Simulation summary

## ScAgS2 (P-42_1m)
DFT-PBEsol results
orientationally averaged effective hole mass (harmonic average): 0.515 m_e
Hill shear modulus: 37.43 GPa
modulus of elasticity (Hill average): 97.19 GPa
elastic tensor component C11: 125.1 GPa
elastic tensor component C12: 54.67 GPa
elastic tensor component C13: 63.54 GPa

## Ba2AuP (Fm-3m)
WC results
orientationally averaged effective hole mass (harmonic average): 0.243 m_e

## Ga7P3As3Sb (R3m)
DFT-r2SCAN results
remark: doubtful: the gap is so narrow that the bands may be inverted
orientationally averaged effective hole mass (harmonic average): 0.179 m_e

## Zr2N2O (I4/mmm)
OFR2 results
remark: doubtful
orientationally averaged effective hole mass (harmonic average): 0.761 m_e

## Ba3SrGe2Te8 (Pm)
DFT-r2SCAN results
orientationally averaged effective hole mass (harmonic average): 0.372 m_e

## LaAsO3 (R3m)
DFT-PBEsol results
remark: doubtful: two programs disagree under PBEsol
orientationally averaged effective hole mass (harmonic average): 3.510 m_e

## BaPbSe2 (R-3m)
optB88-vdW results
orientationally averaged effective hole mass (harmonic average): 0.374 m_e

## Si5Sn (P3m1)
BLYP results
remark: doubtful: the gap is so narrow that the bands may be inverted
orientationally averaged effective hole mass (harmonic average): 0.196 m_e

## Cu2CdSiSe4 (I-42m)
PBEsol+U+SOC results
orientationally averaged effective hole mass (harmonic average): 0.224 m_e

## In4AlAsP4 (R3m)
SOGGA results
orientationally averaged effective hole mass (harmonic average): 0.151 m_e

## AsSeCl (P63mc)
PBEsol+D3(BJ) results
orientationally averaged effective hole mass (harmonic average): 0.780 m_e

## Ca3Zn3S5Se (P3m1)
AK13 results
orientationally averaged effective hole mass (harmonic average): 0.608 m_e